Compound, Symmetry, System, Functional, Substitutional energy [eV]
ordered Hf0.5Ti0.5Rh3, P4/mmm, "sodium atom occupying a hafnium lattice site, 1 of 4 replaced", PET-OMat-S (machine-learned potential), 4.47